Computed values

At the DFT (r2SCAN) level, N at the Σ5 (310)[001] symmetric tilt grain boundary in fcc Ir (one solute atom per 0.94 nm²) (remark: not checked against measurements) shows a free-surface segregation energy from an interstitial site in bulk Ir (negative if bound) (solute at its most stable site on either fracture surface) of -3.35 eV.

According to DFT (r2SCAN), B at the coherent interface of Ir(111) with Ru(0001) (one solute atom per 0.77 nm², matched at 1:1 surface cells, rotated by 0°, Ru strained by 0.5% and 0.5%) (remark: not checked against measurements; an idealized interface, with no sites tried inside the Ru; the conductor would break within itself first) has a free-surface segregation energy from an interstitial site in bulk Ir (negative if bound) (solute on the Ir fracture surface) of -1.34 eV.